Computed values

Al2WO6 (space group No. 162); HSE06; calculated band-gap energy 3.80 eV